Calculations on the initial uptake of tricarbonyl(trimethylenemethane)ruthenium with no inhibitor on Si0.5Ge0.5(100)-(2×1), with one H on each dimer atom versus amorphous SiO2 with 4.1 OH per nm² (precursor partial pressure 10 Pa) with transition-state theory on HSE06-D3(BJ)//r2SCAN+rVV10 (no better than guessing on published processes) (remark: r2SCAN+rVV10 missed its lab check on sticking probabilities; first steps on ideal surfaces, not a film's selectivity; one patch of a glass that a learned potential made; the reference surface relaxed to a lower form; the slab has a lower form; this approach missed its lab check on selectivity; uptake on H-terminated SiGe is rough) yield a log10 of the uptake rate on H-terminated SiGe over that on SiO2 (150 °C) of -9.6.